Computed values

La6P3Se2S (C2/m, no. 12) was studied in r2SCAN+rVV10, where its mean Bader basin volume (La) equals 22.7 Å³, its mean Bader basin volume (P) equals 32.0 Å³, its mean Bader basin volume (Se) equals 33.2 Å³ and its mean Bader basin volume (S) equals 30.4 Å³.
Mn3Cr2Ti(PO4)6 (P1, no. 1) was studied in r2SCAN+U, where its mean Bader basin volume (Mn) equals 8.5 Å³, its mean Bader basin volume (Cr) equals 8.8 Å³, its mean Bader basin volume (Ti) equals 6.8 Å³, its mean Bader basin volume (P) equals 2.8 Å³ and its mean Bader basin volume (O) equals 14.8 Å³.
Ca3PbPo4 (Pmmm, no. 47) was studied in r2SCAN+rVV10, where its mean Bader basin volume (Ca) equals 15.5 Å³, its mean Bader basin volume (Pb) equals 28.2 Å³ and its mean Bader basin volume (Po) equals 51.3 Å³.
Within r2SCAN+rVV10, PdSnS3 (C2/m, no. 12) is found to have a mean Bader basin volume (Pd) of 19.3 Å³, a mean Bader basin volume (Sn) of 17.8 Å³ and a mean Bader basin volume (S) of 26.5 Å³.
Sc3PdZn3Ge2 (P-62m, no. 189) was studied in DFT-r2SCAN, where its mean Bader basin volume (Sc) equals 11.6 Å³, its mean Bader basin volume (Pd) equals 22.4 Å³, its mean Bader basin volume (Zn) equals 15.6 Å³ and its mean Bader basin volume (Ge) equals 25.1 Å³.
Mg4CoSn (Immm, no. 71) was studied in DFT-r2SCAN, where its mean Bader basin volume (Mg) equals 8.0 Å³, its mean Bader basin volume (Co) equals 35.5 Å³ and its mean Bader basin volume (Sn) equals 55.7 Å³.
Fe3Ir (P4/mmm, no. 123) was studied in DFT-r2SCAN, where its mean Bader basin volume (Fe) equals 10.9 Å³ and its mean Bader basin volume (Ir) equals 18.3 Å³.
Within r2SCAN+rVV10, CeCd2I8 (C2/m, no. 12) is found to have a mean Bader basin volume (Ce) of 20.5 Å³, a mean Bader basin volume (Cd) of 22.6 Å³ and a mean Bader basin volume (I) of 49.2 Å³.
Within DFT-r2SCAN, Nb5Ge2As (I4/mcm, no. 140) is found to have a mean Bader basin volume (Nb) of 15.7 Å³, a mean Bader basin volume (Ge) of 17.3 Å³ and a mean Bader basin volume (As) of 20.4 Å³.
Within DFT-r2SCAN, MgCuIn (Pnma, no. 62) is found to have a mean Bader basin volume (Mg) of 7.5 Å³, a mean Bader basin volume (Cu) of 20.5 Å³ and a mean Bader basin volume (In) of 30.8 Å³.
Y4Pt9Al24 (P-1, no. 2) was studied in DFT-r2SCAN, where its mean Bader basin volume (Y) equals 15.6 Å³, its mean Bader basin volume (Pt) equals 38.2 Å³ and its mean Bader basin volume (Al) equals 9.1 Å³.
MgTaCoIr (F-43m, no. 216) was studied in DFT-r2SCAN, where its mean Bader basin volume (Mg) equals 4.8 Å³, its mean Bader basin volume (Ta) equals 14.0 Å³, its mean Bader basin volume (Co) equals 15.0 Å³ and its mean Bader basin volume (Ir) equals 25.2 Å³.
Within DFT-r2SCAN, Li3Y(BO3)2 (P2_1/c, no. 14) is found to have a mean Bader basin volume (Li) of 3.0 Å³, a mean Bader basin volume (Y) of 12.2 Å³, a mean Bader basin volume (B) of 1.6 Å³ and a mean Bader basin volume (O) of 16.4 Å³.
Within r2SCAN+rVV10, BaSrCu2Sb2 (P-3m1) is found to have a mean Bader basin volume (Ba) of 27.8 Å³, a mean Bader basin volume (Sr) of 19.6 Å³, a mean Bader basin volume (Cu) of 20.3 Å³ and a mean Bader basin volume (Sb) of 37.4 Å³.
Mg5Al (P-62m, no. 189) was studied in DFT-r2SCAN, where its mean Bader basin volume (Mg) equals 11.6 Å³ and its mean Bader basin volume (Al) equals 54.1 Å³.
Within DFT-r2SCAN, Tl2Rh2SnS6 (P-31m) is found to have a mean Bader basin volume (Tl) of 30.9 Å³, a mean Bader basin volume (Rh) of 14.0 Å³, a mean Bader basin volume (Sn) of 15.1 Å³ and a mean Bader basin volume (S) of 24.2 Å³.
Within DFT-r2SCAN, FeCm4OS6 (P6_3mc, no. 186) is found to have a mean Bader basin volume (Fe) of 11.3 Å³, a mean Bader basin volume (Cm) of 18.5 Å³, a mean Bader basin volume (O) of 12.2 Å³ and a mean Bader basin volume (S) of 24.5 Å³.
Within DFT-r2SCAN, Ag2GaSn (P2_1/m, no. 11) is found to have a mean Bader basin volume (Ag) of 19.7 Å³, a mean Bader basin volume (Ga) of 17.5 Å³ and a mean Bader basin volume (Sn) of 24.2 Å³.
LiBaIrF6 (P312, no. 149) was studied in DFT-r2SCAN, where its mean Bader basin volume (Li) equals 3.0 Å³, its mean Bader basin volume (Ba) equals 26.2 Å³, its mean Bader basin volume (Ir) equals 14.3 Å³ and its mean Bader basin volume (F) equals 15.5 Å³.
Within r2SCAN+rVV10, BaLaPtTe3 (Cmcm) is found to have a mean Bader basin volume (Ba) of 28.0 Å³, a mean Bader basin volume (La) of 22.4 Å³, a mean Bader basin volume (Pt) of 26.7 Å³ and a mean Bader basin volume (Te) of 39.1 Å³.
Ba2MgIrO6 (Fm-3m, no. 225) was studied in DFT-r2SCAN, where its mean Bader basin volume (Ba) equals 20.9 Å³, its mean Bader basin volume (Mg) equals 4.7 Å³, its mean Bader basin volume (Ir) equals 10.3 Å³ and its mean Bader basin volume (O) equals 12.5 Å³.
Within r2SCAN+rVV10, La4ScTe5 (R-3m, no. 166) is found to have a mean Bader basin volume (La) of 24.7 Å³, a mean Bader basin volume (Sc) of 13.2 Å³ and a mean Bader basin volume (Te) of 41.4 Å³.
Within r2SCAN+rVV10, Nb7Se12 (C2/m) is found to have a mean Bader basin volume (Nb) of 14.3 Å³ and a mean Bader basin volume (Se) of 25.6 Å³.
Zr4Zn2N (Fd-3m, no. 227) was studied in DFT-r2SCAN, where its mean Bader basin volume (Zr) equals 16.6 Å³, its mean Bader basin volume (Zn) equals 20.6 Å³ and its mean Bader basin volume (N) equals 12.7 Å³.
BiZnF6 (P-31c) was studied in DFT-r2SCAN, where its mean Bader basin volume (Bi) equals 14.8 Å³, its mean Bader basin volume (Zn) equals 8.3 Å³ and its mean Bader basin volume (F) equals 15.3 Å³.
Within r2SCAN+U, Rb6PuI8 (R-3, no. 148) is found to have a mean Bader basin volume (Rb) of 30.5 Å³, a mean Bader basin volume (Pu) of 26.6 Å³ and a mean Bader basin volume (I) of 58.2 Å³.
Within r2SCAN+rVV10, Hg4TeSeS2 (I-42m, no. 121) is found to have a mean Bader basin volume (Hg) of 26.8 Å³, a mean Bader basin volume (Te) of 37.4 Å³, a mean Bader basin volume (Se) of 30.4 Å³ and a mean Bader basin volume (S) of 26.8 Å³.
YScSbSe (R3m, no. 160) was studied in r2SCAN+rVV10, where its mean Bader basin volume (Y) equals 18.0 Å³, its mean Bader basin volume (Sc) equals 11.8 Å³, its mean Bader basin volume (Sb) equals 37.8 Å³ and its mean Bader basin volume (Se) equals 31.5 Å³.
Within DFT-r2SCAN, Ba2Al6O11 (Pnnm) is found to have a mean Bader basin volume (Ba) of 23.9 Å³, a mean Bader basin volume (Al) of 3.4 Å³ and a mean Bader basin volume (O) of 15.4 Å³.
Within r2SCAN+rVV10, C10H13N3O7 (P2_1, no. 4) is found to have a mean Bader basin volume (C) of 9.4 Å³, a mean Bader basin volume (H) of 5.3 Å³, a mean Bader basin volume (O) of 16.4 Å³ and a mean Bader basin volume (N) of 8.4 Å³.
Ir3Ge2P2 (P21/c) was studied in DFT-r2SCAN, where its mean Bader basin volume (Ir) equals 18.4 Å³, its mean Bader basin volume (Ge) equals 15.2 Å³ and its mean Bader basin volume (P) equals 15.2 Å³.
Within DFT-r2SCAN, Ba4ZnTiTa2O12 (I41/amd) is found to have a mean Bader basin volume (Ba) of 21.0 Å³, a mean Bader basin volume (Zn) of 8.8 Å³, a mean Bader basin volume (Ti) of 7.0 Å³, a mean Bader basin volume (Ta) of 8.9 Å³ and a mean Bader basin volume (O) of 12.6 Å³.